Calculated properties

crystal	symmetry	system	method	remark	result
HfO2 in the monoclinic P21/c phase, anion-doped with Se on 3.12% of anion sites	-	variable-cell relaxation to zero stress, Hf32O62Se2 supercell	DFT (PBEsol)	-	ε_r^S (static, mean) 20.1; lowest principal clamped static permittivity ε^S 16.4; intermediate principal clamped static permittivity ε^S 20.4; highest principal static relative permittivity at constant strain 23.4
SiHCl2/Si-terminated Mo3Si(110) with an Br precoverage of 7.4 nm⁻²	-	lateral cell area: 1.35 nm²	optB88-vdW//rev-vdW-DF2	the same calculation in rev-vdW-DF2 missed its lab check on clean surfaces; an adsorbed state may be short-lived	E_f [HCl(g)/SiH4(g)/H2(g) reference] -0.88 eV; shift in adsorption energy vs. the clean surface (positive if weaker) 1.96 eV
atomic N adsorbed on Cu(100), with half a layer of Cl in fourfold hollows (c(2×2))	-	coverage 0.99 per nm²	r²SCAN+rVV10	-	slab deformation energy 0.65 eV; interaction energy of the deformed adsorbate and surface -3.60 eV; non-local van der Waals contribution to the adsorption energy -0.15 eV; zero-point vibrational energy difference upon adsorption 0.10 eV; highest harmonic vibrational frequency of the adsorbate 630 cm-1
vacancy-compensated La-doped Pca2₁ HfO2 (La on 6.25% of cation sites, vacancies on 1.56% of O sites) with the dopants filling adjacent cation planes normal to b in turn	-	polarization flipped uniformly in a stress-free Hf30La2O63 cell, polar layers and nonpolar spacers trading roles	r²SCAN+rVV10	another path to the same state is lower	volume per cation site at the transition state 35.94 Å3; calculated VBM–CBM gap (at the transition state) 3.97 eV
single Cu adatom on Al(111) with Zn in a quarter of its top layer	-	-	transition-state theory on r²SCAN+rVV10	not checked against measurements; the added element's arrangement is assumed; the prefactor is assumed, and may be tenfold off; only a scale, as the barrier is under 3 kT	rate per path of the adatom exchange mechanism with a surface-layer atom at 250 °C 3.3e+11 s⁻¹; rate per path of the adatom exchange mechanism with a surface-layer atom at 400 °C 5.3e+11 s⁻¹
reaction Ni(CH2CHCH2)(Cp)* + O* → Ni(CH2CHCH2)* + cyclo[CH(O)CHCHCHCH]* on Ni(111)	-	-	r²SCAN+rVV10//rev-vdW-DF2	the same calculation in rev-vdW-DF2 missed its lab check; its magnetic state may differ from rev-vdW-DF2's; the path may rise further; a lower minimum lies just before the saddle; only an estimate, as no saddle converged	activation barrier with respect to the separately adsorbed reactants 0.27 eV
Cl adatom on W(110)	-	Cl areal density 1.8 nm⁻², minimum-energy site	rev-vdW-DF2	-	Δr_max (host atoms) 0.07 angstrom; elastic strain energy stored in the host lattice 0.09 eV
clean AlN(10-10) slab	-	Ti atom (in Cl3Ti; bonded to 3 Cl, and to 2 N of the surface) of the adsorbed product of the step TiCl4 → TiCl3* + Cl*, at a coverage of 1.08/nm²	r²SCAN on r²SCAN+rVV10 geometries	the product may have lower forms	Ti Bader charge (ground state) 1.97 e
ZrSi2	Cmcm	He migration by the interstitial mechanism, at the highest saddle for diffusion in three dimensions, He next to 1 Zr and 2 Si	r2SCAN meta-GGA	-	Bader charge on He -0.17 e; volume of the He atom's Bader basin 4.1 Å3
a Ga vacancy near the interface of pseudomorphic Al0.5Ga0.5N on GaN(0001)	-	4.2 Å into the GaN from interface 2, the N face, (000-1), of GaN against Al0.5Ga0.5N, at a site bonded to 4 N	HSE06 hybrid DFT	one site in one model; shallow levels aren't counted; the defect moves or rebonds away from this site	equilibrium trap charge state with the Fermi level at E_v of GaN 4 e; q(E_F = E_CBM), GaN -3 e
a-InGaO (In:Ga = 1:2)	-	13 O atoms (those within 4 Å of the defect) at interstitial H (charge -1; as H on metal; nearest metals Ga at 1.7 Å, In at 2.1 Å, Ga at 2.5 Å, Ga at 3.1 Å and Ga at 3.4 Å)	r2SCAN meta-GGA	not checked against measurements; a learned potential made the glass; usually not the lowest form at this charge; without the cell's charged background, about 0.2 eV higher per unit of positive charge	mean O 1s binding energy shift in the initial-state approximation, relative to the same atoms without the defect -0.13 eV
amorphous mixed oxide of indium, gallium and zinc in the atomic proportions 5:1:6	-	O atom (neighbours Zn at 2.03 Å (which has 4 O), In at 2.14 Å (3 O), In at 2.17 Å (5 O), In at 2.21 Å (6 O); 3.26 Å from the defect) at an O vacancy with one H 2.7 Å away (charge 0; as H on metal; the missing O was bonded to 2 In and 2 Zn; the metals nearest to the vacant site are In at 2.0 Å, Zn at 2.0 Å, In at 2.2 Å, Zn at 2.7 Å and Ga at 3.6 Å)	HSE06 on r²SCAN geometries	not checked against measurements; a learned potential made the glass; this form is never the stable one in HSE06	¹⁷O isotropic hyperfine coupling constant -45.5 MHz; principal value of A(¹⁷O) with the smallest magnitude -36.5 MHz; ¹⁷O hyperfine principal value (intermediate in magnitude) -36.7 MHz; largest-magnitude principal value of the ¹⁷O hyperfine tensor -63.1 MHz
α-cristobalite SiO2(101) surface with 4.9 single silanol groups per nm²	-	band of the Hf-O stretch of O bonded to C and Hf (mixed with the O-C stretch of CH3 bonded to O; 2 modes per cell) at the reacting site before the step O-Hf(OMe)3* + H2S → O-Hf(OMe)2(SH)* + MeOH (earlier: Hf(OMe)4 monomer binds at O-H and loses OMe as MeOH), A_cell = 1.6 nm²	rev-vdW-DF2	-	average length of the stretching bonds 1.963 angstrom
the aqueous oxidation of the Ge-Ge bond of GeH(GeH3)(SiH3)-GeH3 (a cluster model of SiGe) by peracetic acid	-	3 further explicit waters, etchant at 1 mol/L, one-step oxidation	PBE0-D3(BJ)/SMD//B3LYP-D4	this method missed its lab check	free-energy barrier relative to infinitely separated reactants, 2 Ge-O bonds form, Ge-Ge breaks, O-O breaks, H transfer, 25 °C 129.8 kJ mol⁻¹
initially clean Mo(110) with 4.8 F atoms added per nm²	-	recoil ejection of F from the surface, F knocked outward at 0° to the surface normal, no atom higher, 3 F-Mo bonds to the substrate, 0.84 nm² supercell at 0 K	r²SCAN molecular dynamics	this method missed its lab check on differences between elements' cohesive energies; the fragment may still share charge with the slab where its flight was stopped; from the kinematics of one elastic head-on hit from behind, so not a sputtering threshold	minimum incident He ion energy to reach the recoil threshold 9.47 eV; minimum incident Ne ion energy to reach the recoil threshold 5.45 eV; minimum incident Ar ion energy to reach the recoil threshold 6.23 eV; minimum incident Kr ion energy to reach the recoil threshold 9.04 eV; minimum incident Xe ion energy to reach the recoil threshold 12.3 eV; knock-on threshold (incident electron energy) 45.2 keV
unsupported 6-cation-layer Hf0.5Zr0.5O2 (001) slab cleaved from the monoclinic P21/c phase	-	Hf and Zr in alternate planes, 2×1 cell, bare, doped with 1 Ce for Hf per 53 Å² cell, dopants in the second cation layer at the face with the lower vacuum level before doping	LDA on r²SCAN+rVV10 geometries	the same calculation in r2SCAN+rVV10 missed its lab check	Ce segregation energy relative to the film centre, negative when favourable -0.049 eV per Ce